First-principles data

We ran HSE06 (free layers: 2, k points: 12, layers: 4) on O* on strained Pt(111) (ε = +7%) and found that its O adsorption energy from 1/2 to 1 ML is 0.03 eV.
When the Sn-on-Si defect in atomic layer 3 (site 3, next to 4 Si atoms) of the Si/amorphous Ni0.50Si0.50 junction, sample 4 is calculated with HSE06 with spin–orbit coupling, the segregation energy from the bulk is -0.07 eV and the shift of the electron barrier is -0.05 eV.